Q: What does r2SCAN+U give for Fe1 O4 Se1 [Pmn2$_{1}$]?
A: The gap slope with pressure is -20.6 meV/GPa, the calculated gap slope with log volume is 1.59 eV, the calculated least direct gap slope with log volume is 1.59 eV, the log moment slope with log volume is 0.03 and the hydrostatic bulk modulus is 77.1 GPa.

Q: What does r2SCAN+U give for Ca1 Mn1 O6 Te1 [P$\bar{3}$1c]?
A: The gap slope with pressure is 21.9 meV/GPa, the calculated gap slope with log volume is -2.33 eV, the calculated least direct gap slope with log volume is -2.35 eV, the log moment slope with log volume is 0.25 and the hydrostatic bulk modulus is 106 GPa.

Q: What does r2SCAN+U give for Ba1 Fe4 O8 Sr1 [P$\bar{3}$1m]?
A: The gap slope with pressure is 1.1 meV/GPa, the calculated gap slope with log volume is -0.10 eV, the calculated least direct gap slope with log volume is -0.07 eV, the log moment slope with log volume is 0.11 and the hydrostatic bulk modulus is 94.7 GPa.

Q: What does r²SCAN give for Li2 O7 W2 [P$\bar{1}$]?
A: The gap slope with pressure is -17.2 meV/GPa, the calculated gap slope with log volume is 1.07 eV, the calculated least direct gap slope with log volume is 0.95 eV and the hydrostatic bulk modulus is 61.8 GPa.

Q: What does r²SCAN give for As1 Be1 P1 Sn1 [Cc]?
A: The gap slope with pressure is -20.5 meV/GPa, the calculated gap slope with log volume is 1.50 eV, the calculated least direct gap slope with log volume is 1.91 eV and the hydrostatic bulk modulus is 73.2 GPa.

Task: estimate the r²SCAN result for Ba1 O8 Se2 Sr1 [R$\bar{3}$].
Answer: gap slope with pressure 38.1 meV/GPa, calculated gap slope with log volume -1.68 eV, calculated least direct gap slope with log volume -1.68 eV and hydrostatic bulk modulus 44.2 GPa

Task: estimate the r2SCAN+rVV10 result for Cu1 K1 La2 S4 [Cmcm].
Answer: gap slope with pressure -31.5 meV/GPa, calculated gap slope with log volume 1.59 eV, calculated least direct gap slope with log volume 1.40 eV and hydrostatic bulk modulus 50.5 GPa

Task: estimate the r²SCAN result for Bi1 Ca2 O4 [Fd$\bar{3}$m].
Answer: gap slope with pressure -4.0 meV/GPa, calculated gap slope with log volume 0.43 eV, calculated least direct gap slope with log volume 0.66 eV, log moment slope with log volume 0.29 and hydrostatic bulk modulus 107 GPa

Task: estimate the r2SCAN+rVV10 result for Ag1 Bi2 S5 Sb1 [Cmc2$_{1}$].
Answer: gap slope with pressure -27.3 meV/GPa, calculated gap slope with log volume 1.02 eV, calculated least direct gap slope with log volume 0.77 eV and hydrostatic bulk modulus 37.2 GPa

Task: estimate the r2SCAN+rVV10 result for C3 I2 O3 Os1 [C2/m].
Answer: gap slope with pressure -65.1 meV/GPa, calculated gap slope with log volume 0.68 eV, calculated least direct gap slope with log volume 0.81 eV and hydrostatic bulk modulus 10.5 GPa

Task: estimate the r²SCAN result for Bi2 Hf3 Ni4 Sb2 [I$\bar{4}$2m].
Answer: gap slope with pressure -0.8 meV/GPa, calculated gap slope with log volume 0.09 eV, calculated least direct gap slope with log volume -0.12 eV and hydrostatic bulk modulus 115 GPa

Q: What does r²SCAN give for H5 Pd1 Rb3 [P4/mbm]?
A: The gap slope with pressure is -83.1 meV/GPa, the calculated gap slope with log volume is 1.33 eV, the calculated least direct gap slope with log volume is 1.33 eV and the hydrostatic bulk modulus is 16.0 GPa.

Q: What does r²SCAN give for melilite-type Ho$_{2}$Be$_{2}$SiO$_{7}$ (remark: 4f levels left out)?
A: The gap slope with pressure is 25.1 meV/GPa, the calculated gap slope with log volume is -4.46 eV, the calculated least direct gap slope with log volume is -4.16 eV and the hydrostatic bulk modulus is 177 GPa.

Task: estimate the r²SCAN result for perovskite CuSeO3 [Pnma].
Answer: gap slope with pressure 21.2 meV/GPa, calculated gap slope with log volume -1.11 eV, calculated least direct gap slope with log volume 2.53 eV, log moment slope with log volume 0.06 and hydrostatic bulk modulus 52.4 GPa

Task: estimate the r²SCAN result for Y-211 (BaY$_{2}$CuO$_{5}$).
Answer: gap slope with pressure 1.2 meV/GPa, calculated gap slope with log volume -0.16 eV, calculated least direct gap slope with log volume -0.15 eV, log moment slope with log volume 0.04 and hydrostatic bulk modulus 131 GPa

Task: estimate the r2SCAN+U result for Mo3 O8 Zn2 [P6$_{3}$mc].
Answer: gap slope with pressure -1.4 meV/GPa, calculated gap slope with log volume 0.26 eV, calculated least direct gap slope with log volume 0.24 eV and hydrostatic bulk modulus 187 GPa